Calculations on wurtzite Si$_{0.5}$Ge$_{0.5}$ with PET-OMat-S (machine-learned potential) yield a relative energy vs. the Cm polymorph of 13.46 meV/atom.
Calculations on intermetallic CuZr (R$\bar{3}$m) with PET-OMat-S (machine-learned potential) yield a relative energy vs. the Cm polymorph of 284.4 meV/atom.
With DFT (PBEsol), we obtain for 2H-SiC (P6$_3$mc) (initially wurtzite) a relative energy vs. the Cm polymorph of -265.4 meV/atom.